Computed values

HSE06 (VASP, unrelaxed) run on wide sample 1 of the Si0.5Ge0.5/amorphous Ti0.50(Si,Ge)0.50 interface with Ga in place of Si at site 1 of layer 3 (surrounded by 2 Ge and 2 Si) finished: impurity segregation energy from the bulk = -0.306 eV, electron barrier height shift = 0.326 eV